Computed values

[HSE06 hybrid DFT] VNbC₂ (P6̄m2), cell parameters taken from TaNbC₂: lowest Γ-point phonon frequency excluding acoustic modes (imaginary reported as negative) = 235.9 cm⁻¹